Computed values

formula & symmetry & system & theory & remark & result \\
\hline
ordered ZnSe$_{0.8}$S$_{0.2}$ & P3m1, No. 156 & hole-type charge carriers & r²SCAN + SOC & - & highest power factor over relaxation time (300 K) 3.3 ×10¹⁰ W/(m K² s); highest power factor over relaxation time (600 K) 13 ×10¹⁰ W/(m K² s); highest power factor over relaxation time (900 K) 27 ×10¹⁰ W/(m K² s) \\
ordered Ba$_{0.5}$Sr$_{1.5}$Ge & Pmc2$_{1}$, No. 26 & hole-type charge carriers & HSE06 + SOC & - & highest power factor over relaxation time (600 K) 13 ×10¹⁰ W/(m K² s); highest power factor over relaxation time (900 K) 21 ×10¹⁰ W/(m K² s) \\
HfZr$_{2}$Se$_{6}$ & P$\bar{3}$m1, No. 164 & electrons in the conduction band & r²SCAN + SOC & The undoped crystal's own electrons and holes change the coefficient by 10 μV/K or more up to 10¹⁹ per cm³ at 600 K and up to 10¹⁹ at 900 K, and the second set's often at heavier doping and lower temperature too. Those values hang on the gap, and on giving electrons and holes the same relaxation time. r2SCAN usually makes a gap too narrow. HSE06 gives these bands a gap of 0.82 eV & highest power factor over relaxation time (with a coefficient of at least 100 microvolt per K, 300 K) 16 ×10¹⁰ W/(m K² s) \\
hexagonal GST147 & - & electrons in the conduction band & HSE06 + SOC & - & highest power factor over relaxation time (300 K) 12 ×10¹⁰ W/(m K² s) \\
barium closo-dodecaborate (BaB$_{12}$H$_{12}$) & P31c, No. 159 & hole-type charge carriers & r²SCAN + SOC & The holes are so heavy that they may hop rather than move in bands, which the calculation assumes & highest power factor over relaxation time (300 K) 11 ×10¹⁰ W/(m K² s) \\
IrGa$_{2}$ & Cmcm, No. 63 & hole-type charge carriers & HSE06 + SOC & - & highest power factor over relaxation time (600 K) 0.38 ×10¹⁰ W/(m K² s); highest power factor over relaxation time (900 K) 0.96 ×10¹⁰ W/(m K² s) \\
Ag$_{4}$CdGe$_{2}$S$_{7}$ & Cc, No. 9 & hole-type charge carriers & r²SCAN + SOC & The undoped crystal's own electrons and holes change the coefficient by 10 μV/K or more up to 10¹⁸ per cm³ at 900 K, and the second set's often at heavier doping and lower temperature too. Those values hang on the gap, and on giving electrons and holes the same relaxation time. r2SCAN usually makes a gap too narrow. HSE06 gives these bands a gap of 1.85 eV & highest power factor over relaxation time (900 K) 9.8 ×10¹⁰ W/(m K² s) \\
Lu$_{2}$WO$_{6}$ & P2/c, No. 13 & hole-type charge carriers & r²SCAN + SOC & The holes are so heavy that they may hop rather than move in bands, which the calculation assumes & highest power factor over relaxation time (300 K) 7.0 ×10¹⁰ W/(m K² s); highest power factor over relaxation time (600 K) 7.7 ×10¹⁰ W/(m K² s); highest power factor over relaxation time (900 K) 7.4 ×10¹⁰ W/(m K² s) \\
HgCd4Te5 & R3m & electrons & HSE06 + SOC & - & highest power factor over relaxation time (300 K) 1.0 ×10¹⁰ W/(m K² s); highest power factor over relaxation time (600 K) 2.8 ×10¹⁰ W/(m K² s); highest power factor over relaxation time (900 K) 5.0 ×10¹⁰ W/(m K² s) \\
FePS & P2$_{1}$/c, No. 14 & hole-type charge carriers & HSE06 + SOC & - & highest power factor over relaxation time (with a coefficient of at least 100 microvolt per K, 300 K) 7.4 ×10¹⁰ W/(m K² s) \\
LiTcO$_{4}$·3H$_{2}$O & P6$_{3}$mc, No. 186 & hole-type charge carriers & HSE06 + SOC & The holes are so heavy that they may hop rather than move in bands, which the calculation assumes & highest power factor over relaxation time (300 K) 12 ×10¹⁰ W/(m K² s) \\
21H-SiC & P3m1 & electrons & HSE06 + SOC & - & highest power factor over relaxation time (300 K) 4.8 ×10¹⁰ W/(m K² s); highest power factor over relaxation time (600 K) 17 ×10¹⁰ W/(m K² s); highest power factor over relaxation time (900 K) 33 ×10¹⁰ W/(m K² s) \\
ordered Mg$_{0.8}$Cd$_{0.2}$Te & P3m1, No. 156 & electrons in the conduction band & HSE06 + SOC & - & highest power factor over relaxation time (300 K) 1.5 ×10¹⁰ W/(m K² s); highest power factor over relaxation time (600 K) 2.9 ×10¹⁰ W/(m K² s); highest power factor over relaxation time (900 K) 6.6 ×10¹⁰ W/(m K² s) \\
Li$_{2}$In$_{2}$GeS$_{6}$ & Cc, No. 9 & hole-type charge carriers & r²SCAN + SOC & - & highest power factor over relaxation time (600 K) 20 ×10¹⁰ W/(m K² s); highest power factor over relaxation time (900 K) 28 ×10¹⁰ W/(m K² s) \\
Ca$_{2}$CuZn$_{2}$P$_{3}$ & P6$_{3}$/mmc, No. 194 & electrons in the conduction band & r²SCAN + SOC & The undoped crystal's own electrons and holes change the coefficient by 10 μV/K or more up to 10¹⁹ per cm³ at 600 K and up to 10²⁰ at 900 K, and the second set's often at heavier doping and lower temperature too. Those values, of which some even have their sign reversed, hang on the gap, and on giving electrons and holes the same relaxation time. r2SCAN usually makes a gap too narrow. HSE06 gives these bands a gap of 0.88 eV & highest power factor over relaxation time (300 K) 23 ×10¹⁰ W/(m K² s); highest power factor over relaxation time (600 K) 62 ×10¹⁰ W/(m K² s); highest power factor over relaxation time (900 K) 100 ×10¹⁰ W/(m K² s) \\
Fe1 Ru1 Te4 & P2/m, monoclinic & conduction electrons & HSE06 + SOC & - & highest power factor over relaxation time (with a coefficient of at least 100 microvolt per K, 300 K) 25 ×10¹⁰ W/(m K² s) \\
4H-germanium & - & hole-type charge carriers & r²SCAN + SOC & The undoped crystal's own electrons and holes change the coefficient by 10 μV/K or more up to 10¹⁸ per cm³ at 300 K, up to 10¹⁹ at 600 K and up to 10²⁰ at 900 K, and the second set's often at heavier doping and lower temperature too. Those values, of which some even have their sign reversed, hang on the gap, and on giving electrons and holes the same relaxation time. r2SCAN usually makes a gap too narrow. HSE06 gives these bands a gap of 0.53 eV & highest power factor over relaxation time (with a coefficient of at least 100 microvolt per K, 900 K) 25 ×10¹⁰ W/(m K² s) \\
zirconium diarsenide (ZrAs$_{2}$) & Pnma, No. 62 & electrons in the conduction band & r²SCAN + SOC & The undoped crystal's own electrons and holes change the coefficient by 10 μV/K or more up to 10²¹ per cm³ at 300 K, up to 10²¹ at 600 K and up to 10²¹ at 900 K, and the second set's often at heavier doping and lower temperature too. Those values hang on the overlap, and on giving electrons and holes the same relaxation time. r2SCAN can close a real gap. HSE06 gives these bands no gap & highest power factor over relaxation time (300 K) 2.2 ×10¹⁰ W/(m K² s) \\
W$_{3}$Te$_{2}$Se$_{4}$ & P$\bar{6}$m2, No. 187 & hole-type charge carriers & HSE06 + SOC & - & highest power factor over relaxation time (300 K) 2.5 ×10¹⁰ W/(m K² s); highest power factor over relaxation time (600 K) 7.3 ×10¹⁰ W/(m K² s); highest power factor over relaxation time (900 K) 16 ×10¹⁰ W/(m K² s) \\
distorted perovskite strontium hafnium sulfide & - & hole-type charge carriers & r²SCAN + SOC & - & highest power factor over relaxation time (300 K) 5.5 ×10¹⁰ W/(m K² s) \\
W$_{2}$MoS$_{6}$ & P3m1, No. 156 & electrons in the conduction band & r²SCAN + SOC & The undoped crystal's own electrons and holes change the coefficient by 10 μV/K or more up to 10¹⁸ per cm³ at 900 K, and the second set's often at heavier doping and lower temperature too. Those values hang on the gap, and on giving electrons and holes the same relaxation time. r2SCAN usually makes a gap too narrow. HSE06 gives these bands a gap of 1.35 eV & highest power factor over relaxation time (300 K) 12 ×10¹⁰ W/(m K² s); highest power factor over relaxation time (600 K) 32 ×10¹⁰ W/(m K² s); highest power factor over relaxation time (900 K) 49 ×10¹⁰ W/(m K² s) \\
boron disulfide (BS$_{2}$) & P2$_{1}$/c, No. 14 & hole-type charge carriers & r²SCAN + SOC & - & highest power factor over relaxation time (600 K) 23 ×10¹⁰ W/(m K² s); highest power factor over relaxation time (900 K) 27 ×10¹⁰ W/(m K² s) \\
CdC6O4Cl2·3H2O & C2/c & electrons & r²SCAN + SOC & The undoped crystal's own electrons and holes change the coefficient by 10 μV/K or more up to 10¹⁸ per cm³ at 900 K, and the second set's often at heavier doping and lower temperature too. Those values hang on the gap, and on giving electrons and holes the same relaxation time. r2SCAN usually makes a gap too narrow. HSE06 gives these bands a gap of 2.11 eV; The electrons are so heavy that they may hop rather than move in bands, which the calculation assumes & highest power factor over relaxation time (600 K) 5.4 ×10¹⁰ W/(m K² s) \\
RbLiZn$_{2}$O$_{3}$ & P4$_{2}$/mnm, No. 136 & hole-type charge carriers & r²SCAN + SOC & - & highest power factor over relaxation time (300 K) 12 ×10¹⁰ W/(m K² s); highest power factor over relaxation time (600 K) 21 ×10¹⁰ W/(m K² s); highest power factor over relaxation time (900 K) 26 ×10¹⁰ W/(m K² s) \\